DFT results

Na2Sr6Ni [Fm-3m] was studied in r²SCAN, where its bulk modulus K equals 13 GPa.
Within r2SCAN+rVV10, a film of Ga2Te5(101) on SrZn2As2(10-11) is found to have a work of separation W_sep of 0.334 J m-2, a shortest interatomic distance across the interface of 2.72 Å and a potential step due to the interface dipole of 0.485 eV.
Pm-3m ThTe(100) on Fm-3m PbSe(100) was studied in r2SCAN+rVV10 with HSE06 band edges (remark: this method failed a lab check: a barrier's change between two metals on one substrate), where its Schottky barrier to the valence band equals 0.402 eV.
the TiC(100)–ML MoSSe (S side down) interface was studied in r2SCAN+rVV10, where its unrelaxed work of separation W_sep equals 0.482 J m-2, its vertical separation dz at the interface equals 3.01 Å, its contact work function equals 4.67 eV and its vacuum level shift on adding the 2D layer equals -0.623 eV.